Computed values

| Formula | Space group | System | Theory | Lattice parameter along the a axis [angstrom] | c-axis lattice parameter [angstrom] | Density [g cm⁻³] | Mean nearest-neighbor separation [angstrom] | Mean Sb-site bond distance (CN = 4) [angstrom] |
|---|---|---|---|---|---|---|---|---|
| LiZnSbS4 | I-4 | P = 0.5 GPa | GGA-PBE | 5.781 | 10.07 | 3.181 | 2.371 | 2.374 |